Li4ZnFeO4 (lithium zinc iron oxide) (space group P-3m1) (m/n superlattice, m = 2, n = 2) was studied in PBEsol, where its net magnetic moment equals 0.40 μB/atom.

Within PBEsol0, a sheet of WS2 (tungsten sulfide) (bilayer, 180° twist, S on top of W) is found to have an ionization energy of 6.04 eV.

SrBaHf2O6 (strontium barium hafnium oxide) (space group P4/mmm) was studied in MACE-MPA-0 (machine-learned potential), where its formation energy equals -3.53 eV/atom.

Within PBE, SiGeO4 (space group Cmmm) (m/n superlattice, m = 1, n = 1) is found to have a volume of 8.9 Å³/atom.

Al4P2AsSb (space group I-4) was studied in RPBE+D3, where its hole mass (harmonic mean over directions) equals 0.361 m_e.

TaNbN2 (tantalum niobium nitride) (space group P-6m2) was studied in LDA (remark: doubtful: it includes the strain energy of another functional's geometry), where its formation energy equals -1.61 eV/atom.

A sheet of TiSSe (bilayer, 180° twist, S on top of Se) was studied in LDA, where its work function equals 5.72 eV.

Within PET-OMat-S (machine-learned potential), LiCdB2 (space group P-6m2) (1 + 1 superlattice) is found to have a volume of 12.6 Å³/atom.

Ba3SrBiSb (barium strontium bismuth antimonide) (space group Imm2) (m/n superlattice, m = 1, n = 1) was studied in PBE, where its density of states within about 0.4 eV of the Fermi level equals 0.527 states/eV per atom.

NbSTe (space group R3m) was studied in PBE+D3(BJ), where its density equals 6.446 g/cm³, its mean distance to the nearest neighbour equals 2.572 Å, its lattice constant a equals 3.463 Å, its lattice constant c equals 18.79 Å and its mean distance from Te to its 3 nearest neighbours equals 2.804 Å.

Ge2SnSiO8 (space group P1) (1 + 1 superlattice) was studied in PBEsol, where its volume equals 15.4 Å³/atom.

Within PBE+D3(BJ), MoTaSe2S2 (space group P3m1) (4 + 4 superlattice) (remark: doubtful) is found to have a density of states within about 0.4 eV of the Fermi level of 0.367 states/eV per atom.

Within PBEsol, HfSn3Se4S4 (space group R3m) (m/n superlattice, m = 1, n = 1) is found to have a volume of 24.6 Å³/atom.

A sheet of GeBiSbTe4 (bilayer, 180° twist, Te on top of Ge) was studied in HSE06 (remark: doubtful: the gap is so narrow that the bands may be crossed or inverted), where its calculated band gap equals 0.10 eV.

Within PBEsol, PdNiSi2 (space group Pmmn) is found to have a volume of 12.7 Å³/atom.

Within SevenNet-l3i5 (machine-learned potential), ZrTiSi2N4O2 (space group P1) (m/n superlattice, m = 1, n = 1) is found to have a volume of 14.9 Å³/atom.